mBJ predicts that ilmenite-type MnSnO3 (R-3) (-1.5% biaxial strain in the (0001) plane) has a largest spin moment on one atom of 4.605 μB. PBE+U gives Li5CoMn2O8 (C2) a largest spin moment on one atom of 3.090 μB. LDA predicts that NiSb2F12 (P-1) has a largest spin moment on one atom of 1.688 μB. PBE+U predicts that MgAg2CoF7 (Ima2) has a largest spin moment on one atom of 3.200 μB. r2SCAN gives HgCrV3O10 (C2/m) a largest spin moment on one atom of 1.480 μB. PBE+U gives GdFe4Zn4Al4 (I4/mmm) a largest spin moment on one atom of 6.970 μB. revPBE predicts that manganese bismuth chloride (Mn₂BiCl) (P3m1) (P = 3 GPa) has a largest spin moment on one atom of 3.923 μB. PBE+U gives CuGd₃GeS₇ (P6₃) a largest spin moment on one atom of 6.860 μB.